First-principles data

- NiAl (Pm-3m), (211) surface, 16.3 Å slab, relaxed in the 1×1 cell, cut between atomic planes 1.17 Å apart, with Ni and Al outermost on both sides, for the Ni atom 2.30 Å below the outermost atom: DFT-r2SCAN outward displacement from the ideal bulk position -0.01 Å, in-plane shift Δr∥ from the bulk lattice site 0.06 Å, net Bader charge -1.67 e, closest Ni-Al contact 2.435 Å